Calculated properties

| formula | symmetry | system | method | remark | result |
|---|---|---|---|---|---|
| model native oxide of W: a-WO3, 4.1 OH nm⁻² | - | reaction O-H* + Mo(C6H6)2 → O-Mo(C6H6)(C6H6·H)*, 1.46 nm² cell, gas at 10 Pa | transition-state theory on optB88-vdW//r2SCAN+rVV10 | r2SCAN+rVV10 missed its lab check on sticking probabilities; a lower path may exist; a spin crossing wasn't calculated; a structure isn't fully relaxed; an electron probably moves on adsorption; may be too low, as electrons probably enter the slab's coarsely sampled conduction band; one patch of a glass that a learned potential made; the adsorbed molecule is an ion; the path was followed in a higher electronic state; the product can fall back, so it assumes a further step that takes 1 s; with estimated vibrations | log10 of the net rate per site in s⁻¹ at 150 °C, ignoring competing reactions -3.6; log10 of the net rate per site in s⁻¹ at 250 °C, ignoring competing reactions -3.0; log10 of the net rate per site in s⁻¹ at 350 °C, ignoring competing reactions -3.6; log10 of the net rate per site in s⁻¹ at 450 °C, ignoring competing reactions -4.9 |
| one Mo atom coadsorbed with 0.25 monolayer of N on Co(0001) | - | - | RPBE | not checked against measurements; the adatom is metastable, as it's lower once it enters or rearranges the surface; it may sink or react before it hops; the added element's arrangement is assumed | lowest hopping diffusion barrier 0.529 eV |
| OH/NH-covered β-Si3N4(0001), with 6.0 OH nm⁻² and 6.0 NH nm⁻² | - | reaction N-H* + MoOF4 → N-MoOF3* + HF, 1.50 nm² cell | rev-vdW-DF2//r2SCAN+rVV10 | not checked against measurements; other bonds change too; the slab has a lower form | reaction energy between isolated reactants and isolated products 0.22 eV |
| the gas-phase ion-pair formation e⁻ + nPr → C2H5⁺ + CH2⁻ + e⁻ | - | parent molecule: propyl radical | ωB97M-V//ωB97X-D3(BJ) | not checked against measurements | thermodynamic threshold energy at 0 K 11.54 eV |
| elemental silicon (Si) | No. 227 | fluorine interstitial at the Lomer edge dislocation, Burgers vector 1/2⟨110⟩, line along ⟨110⟩, glide plane (001), core structure: 5/7 ring, one defect per 15.4 Å of line | r²SCAN | the crystal between the cell's cores is strongly sheared | nearest-neighbour distance of F in the bulk, charge state +1 1.75 Å; net charge on the fluorine atom from Löwdin population analysis, for the bulk defect with total charge +1 -0.41 e |
| SrTiO3 perovskite (1 Ti_Sr + 1 Sr vacancy per 4 f.u.) | - | lowest arrangement found, stress-free, space group P1, pseudocubic axes a ≤ b ≤ c, single domain at 0 K and fixed strain | PBEsol | the same calculation in r2SCAN+rVV10 missed its lab check; omits the quantum motion that keeps real SrTiO3 non-polar | mean zero-frequency dielectric permittivity ε(0) 25.2; static dielectric constant along a 27.0; b-axis static dielectric constant 32.2; zero-frequency relative permittivity for E ∥ c 16.4 |
| initially bare NiAl(110), after adsorbing 13.0 N per nm² | - | 0.92 nm² cell | r2SCAN+rVV10 | a rebuilt layer, which a real surface needn't reach; this method missed its lab check on level shifts | work function Φ 4.37 eV; ΔWF vs. unmodified surface -0.51 eV |
| polycrystalline L12 Al3Sc interconnect line with no liner | - | trench twice as deep as wide, 295 K, diffuse walls, grains as long as the conductor is wide | r2SCAN + a Boltzmann-Landauer line model | not checked against measurements; some of the line model's inputs missed their lab checks | resistivity from phonon scattering 6.12 μΩ cm; resistivity added by wall scattering (10 nm wide trench) 9.47 μΩ cm; resistivity added by wall scattering (20 nm wide trench) 4.67 μΩ cm |
| chlorine interstitial (Cl_i) in amorphous In-Ga oxide with In:Ga = 2:1 | - | at a site where it rests at charge -1 as a chloride ion, with Cl bonded to Ga at 2.51 Å, Fermi level at the conduction band minimum, against ½Cl2 | DD-PBE0 | a learned potential made the glass; not checked against measurements; one site in one model | formation energy in charge state -1 -0.44 eV |
| Sc5Re2C7 | Cmmm | r2SCAN structure, axes c < a < b | r2SCAN + Boltzmann transport with a constant mean free path | this method missed its lab check; so anisotropic that a polycrystal's value can lie far from the mean | apparent carrier density 1/(e·abs(⟨R_H⟩)) at 295 K 1.05 ×10²² cm⁻³; μ_Hall/ℓ (T = 295 K, MFP ℓ in nm) 2.13 cm²/Vs |
| amorphous indium gallium zinc oxide with an atomic ratio of In:Ga:Zn = 2:1:2 | - | O atom (bonded to 1 In, 2 Ga and 1 Zn; to 2 Ga and 1 Zn without the defect; 3.50 Å from the defect) at an O vacancy (charge 0; the missing O was bonded to 1 In, 1 Ga and 1 Zn; nearest metals Zn at 1.7 Å, In at 1.8 Å, Ga at 2.4 Å, Zn at 2.9 Å and In at 3.2 Å) | r²SCAN | such values missed their lab check; a learned potential made the glass | ¹⁷O QCC (C_Q) -2.38 MHz; asymmetry parameter η of the electric field gradient tensor 0.42 |
| copper (Cu) | No. 225 | substitutional-interstitial Zn-O pair (Zn on the Cu site), 108-site supercell, 4.03 Å apart, sharing 1 host neighbour, O beside 6 Cu | r²SCAN | - | shortest O-Cu interatomic distance 1.96 Å |
| MgO:Be (rock salt, 1 Be_Mg in 16 f.u.) | - | (111) film clamped to the lattice of VN, space group Cm, pseudocubic axes a ≤ b ≤ c | LDA | the same calculation in PBEsol on the r2SCAN+rVV10 structure missed its lab check | aa component of the electronic dielectric tensor 3.10; optical dielectric constant along the b axis 3.10; optical-frequency dielectric constant for E ∥ c 3.11 |
| W(100) without adsorbates | - | one impact of a neutral 8 eV He atom, incident along the normal, on a line that passes 0.55 Å from W at the top and 1.49 Å from W 1.5 Å below the top, slab at 0 K, depths below the host's highest atom, negative above it | r2SCAN molecular dynamics | one trajectory, not a mean | potential energy change at 20.4 fs 0.93 eV; potential energy change at 24 fs 0.49 eV; potential energy change at 27.4 fs 0.23 eV; potential energy change at 30.9 fs 0.13 eV; potential energy change at 34.3 fs 0.11 eV; potential energy change at 76.1 fs 0.36 eV |
| InGaZnO4 with an amorphous structure | - | Zn atom (bonded to 4 O; 3.00 Å from the defect) at an O vacancy holding one H (charge +1; as H on metal; the missing O was bonded to 3 In and 1 Zn; nearest metals Zn at 2.1 Å, In at 2.1 Å, In at 2.6 Å, In at 2.8 Å and Ga at 3.0 Å) | HSE06 on r2SCAN geometries | such values missed their lab check; a learned potential made the glass; the structure isn't a minimum in HSE06 | C_Q (e²qQ/h) of ⁶⁷Zn -20.9 MHz |
| elemental ruthenium (Ru) | No. 194 | (0 1 -1 12)-oriented surface, unreconstructed, vicinal to (0001) | RPBE on rescaled PBEsol geometries | not checked against measurements | surface formation energy 2.6 J/m^2 |
| amorphous-phase MgSiO3 | - | reaction Mg-O + H2O → Mg-OH + H-O of one molecule with one Mg-O bond, mean over 3 typical bonds | r2SCAN+rVV10 | this method missed its lab check on reaction energies; a learned potential made the glass; the search is unsure in glasses with a metal; many such bonds gave no path; at some sites the attacked bond doesn't fully break; at some sites the product is barely a minimum | E(product) − E(empty glass) − E(free molecule) 0.45 eV |
| an isolated pair of neutral Na and Sc atoms | - | lowest electronic state found, head-on collision, by centre-of-mass energy | scalar-relativistic LDA | not checked against measurements | r_min(E = 1000 eV) 0.4075 Å; r_min(E = 3000 eV) 0.2499 Å |
| Ti(NH2)I* → Ti(NH)I* + H* on N/Ti-terminated TiN(100) | - | - | rev-vdW-DF2 | this method puts whole depositions too far uphill | reaction energy with each species adsorbed separately 0.66 eV |
| reaction NiCp(NO)* → Ni(Cp)* + NO* on Si-terminated NiSi2(111) | - | - | optB88-vdW//rev-vdW-DF2 | this method puts whole depositions too far uphill; the surface itself rearranges | reaction energy with each species adsorbed separately -0.45 eV |
| tetragonal (P42/nmc) ZrO2 co-doped with 6.25 at.% Gd and 6.25 at.% Ta (cation basis) | - | stress-free, one quasi-random Zr28Gd2Ta2O64 cell | HSE06 | not checked against measurements | shortest edge length of the pseudo-cubic unit cell 5.093 Å; b_pc (a_pc ≤ b_pc ≤ c_pc) 5.098 Å; longest pseudocubic lattice parameter 5.234 Å |
| gas-phase reaction SiCl3(NH2) → SiCl3 + NH2 | - | - | PBE0-D3(BJ) | - | length of the Si-N bond to the dissociating ligand before dissociation 1.683 Å; total Wiberg-Mayer bond order to the leaving ligand 0.90; relaxed force constant of the cleaved bond, before cleavage 444 N/m; q_Bader(LG), reactant (LG = leaving group) -0.75 e; non-ZPE-corrected dissociation energy to fragments in their unrelaxed geometries 460 kJ mol⁻¹ |
| Σ3 (111)[1-10] symmetric tilt CSL boundary in CsCl-type IrAl with Al substituted by Mn | - | one solute atom per 0.62 nm² | RPBE | not checked against measurements; the fracture surfaces are metastable | Rice-Wang strengthening energy per solute atom (positive = strengthening, negative = embrittling), solute in its most stable site on either fracture surface 0.12 eV |
| surface reaction NH3(ads) + F(ads) → NH2(ads) + HF(ads) on Si-terminated C49 TiSi2(021) (a < c < b setting) | - | - | harmonic transition-state theory on r2SCAN+rVV10//rev-vdW-DF2 | the same calculation in rev-vdW-DF2 missed its lab check on barriers | log10 of the forward reaction rate per site in s⁻¹ at unit coverages and 200 °C 3.3; log10 of the forward reaction rate per site in s⁻¹ at unit coverages and 300 °C 5.0; log10 of the forward reaction rate per site in s⁻¹ at unit coverages and 400 °C 6.2; log10 k_b (s⁻¹ per site, unit coverages) at 300 °C 7.6 |